We ran optB86b-vdW on r²SCAN geometries on dissolved Os in PtAl2 (space group Fm-3m) (rich limits set by the pure elements or spontaneous vacancies, ignoring other compounds) (remark: the same calculation in r2SCAN missed its lab check) and found that its Pt-rich equilibrium activation enthalpy of diffusion via V_Al, with its most stable site as the zero of energy is 2.56 eV and its activation energy for Al-vacancy-mediated diffusion at equilibrium under Al-rich conditions, referenced to the most stable site is 7.18 eV.
We ran r2SCAN meta-GGA on Zr in solid solution in rhodium aluminide (space group Pm-3m, No. 221) (chemical potentials bounded by the elemental phases or spontaneous vacancy formation, competing compounds not considered) (remark: this method missed its lab check) and found that its Rh-rich equilibrium activation enthalpy of diffusion via V_Al, with its most stable site as the zero of energy is 2.26 eV and its activation energy for Al-vacancy-mediated diffusion at equilibrium under Al-rich conditions, referenced to the most stable site is 4.04 eV.
When Mn in solid solution in niobium trialuminide (space group I4/mmm, No. 139) (chemical potentials bounded by the elemental phases or spontaneous vacancy formation, competing compounds not considered) is calculated with r2SCAN meta-GGA (remark: this method missed its lab check), the Nb-rich equilibrium activation enthalpy of diffusion via V_Al, with its most stable site as the zero of energy is 3.05 eV and the activation energy for Al-vacancy-mediated diffusion at equilibrium under Al-rich conditions, referenced to the most stable site is 5.01 eV.
When K in solid solution in purple plague (space group Fm-3m, No. 225) (chemical potentials bounded by the elemental phases or spontaneous vacancy formation, competing compounds not considered) is calculated with PBEsol on r²SCAN geometries (remark: the same calculation in r2SCAN missed its lab check; may not be converged with the cell's size; this route is in doubt), the Au-rich equilibrium activation enthalpy of diffusion via V_Al, with its most stable site as the zero of energy is 1.05 eV and the activation energy for Al-vacancy-mediated diffusion at equilibrium under Al-rich conditions, referenced to the most stable site is 1.73 eV.
We ran optB86b-vdW on r²SCAN geometries on Sb in solid solution in titanium trialuminide (space group I4/mmm, No. 139) (chemical potentials bounded by the elemental phases or spontaneous vacancy formation, competing compounds not considered) (remark: the same calculation in r2SCAN missed its lab check; this route is in doubt) and found that its Ti-rich equilibrium activation enthalpy of diffusion via V_Al, with its most stable site as the zero of energy is 2.38 eV and its activation energy for Al-vacancy-mediated diffusion at equilibrium under Al-rich conditions, referenced to the most stable site is 2.92 eV.